DFT results

orthorhombic Cu3 Ge1 Nb1 O11 Ta2 (C2221)
functional: Boltzmann equation in the hybrid HSE06
HSE06 coherence fraction κ_C/(κ_P + κ_C) at 300 K: 37 %
average frequency-normalised phonon broadening at 300 K at the HSE06 level: 5.6 %
orientationally averaged κ_ph at T = 300 K from the BTE with HSE06 force constants: 2.09 W/m-K

TlCu3O2 (I4/mmm)
functional: Boltzmann equation in the hybrid HSE06
HSE06 coherence fraction κ_C/(κ_P + κ_C) at 300 K: 34 %
ratio of maximum to minimum directional lattice thermal conductivity at 300 K from the Boltzmann transport equation with HSE06: 1.80
lowest directional lattice thermal conductivity at 300 K from the Boltzmann transport equation with HSE06: 0.32 W/m-K
average frequency-normalised phonon broadening at 300 K at the HSE06 level: 4.6 %
orientationally averaged κ_ph at T = 300 K from the BTE with HSE06 force constants: 0.49 W/m-K

monoclinic iridium pernitride (P21/c)
functional: Boltzmann equation in the hybrid HSE06
HSE06 coherence fraction κ_C/(κ_P + κ_C) at 300 K: 0.00 %
ratio of maximum to minimum directional lattice thermal conductivity at 300 K from the Boltzmann transport equation with HSE06: 1.22
lowest directional lattice thermal conductivity at 300 K from the Boltzmann transport equation with HSE06: 163.54 W/m-K
average frequency-normalised phonon broadening at 300 K at the HSE06 level: 0.2 %
orientationally averaged κ_ph at T = 300 K from the BTE with HSE06 force constants: 180.65 W/m-K

monoclinic Cu1 O4 Pb1 Si1 Tl1 (P21)
functional: Boltzmann equation in the hybrid HSE06
remark: relaxed again to a volume 9% larger than its try's
HSE06 coherence fraction κ_C/(κ_P + κ_C) at 300 K: 48 %
ratio of maximum to minimum directional lattice thermal conductivity at 300 K from the Boltzmann transport equation with HSE06: 1.83
lowest directional lattice thermal conductivity at 300 K from the Boltzmann transport equation with HSE06: 0.32 W/m-K
average frequency-normalised phonon broadening at 300 K at the HSE06 level: 6.0 %
orientationally averaged κ_ph at T = 300 K from the BTE with HSE06 force constants: 0.47 W/m-K

monoclinic Cu1 La3 O6 (P2/m)
functional: Boltzmann equation in the hybrid HSE06
HSE06 coherence fraction κ_C/(κ_P + κ_C) at 300 K: 7.00 %
ratio of maximum to minimum directional lattice thermal conductivity at 300 K from the Boltzmann transport equation with HSE06: 1.29
lowest directional lattice thermal conductivity at 300 K from the Boltzmann transport equation with HSE06: 4.20 W/m-K
average frequency-normalised phonon broadening at 300 K at the HSE06 level: 2.5 %
orientationally averaged κ_ph at T = 300 K from the BTE with HSE06 force constants: 4.93 W/m-K

orthorhombic Bi2 F9 O6 Y5 (Aem2)
functional: Boltzmann equation in the hybrid HSE06
HSE06 coherence fraction κ_C/(κ_P + κ_C) at 300 K: 56 %
average frequency-normalised phonon broadening at 300 K at the HSE06 level: 7.0 %
orientationally averaged κ_ph at T = 300 K from the BTE with HSE06 force constants: 1.30 W/m-K

triclinic O6 Ta1 V2 (P1)
functional: Boltzmann equation in the hybrid HSE06
HSE06 coherence fraction κ_C/(κ_P + κ_C) at 300 K: 3.00 %
average frequency-normalised phonon broadening at 300 K at the HSE06 level: 1.6 %